Crystal & Symmetry & Functional & Remark & net magnetization [μB/atom] \\
\hline
tetragonal LaCaH$_{3}$F$_{2}$ & P$\bar{4}$m2 & DFT (PBEsol) & - & 0.00 \\
tetragonal SnHgNa$_{2}$S$_{4}$ & I$\bar{4}$ & r2SCAN meta-GGA & - & 0.00 \\
TbNbO4 & I41/amd & r2SCAN meta-GGA & 4f moments left out & 0.00 \\
rhombohedral potassium iodate & R3m & r2SCAN meta-GGA & - & 0.00 \\
rhombohedral Sb$_{2}$TeSe$_{2}$ & R3m & rev-vdW-DF2 & - & 0.00 \\
trigonal Co$_{2}$V$_{3}$PN & P3m1 & r2SCAN meta-GGA & the magnetic order is undecided & 0.55 \\
Bi(PO3F)(IO3) & P21/c & r2SCAN+rVV10 & - & 0.00 \\
orthorhombic NbLuO$_{3}$ & Amm2 & r2SCAN+rVV10 & - & 0.00 \\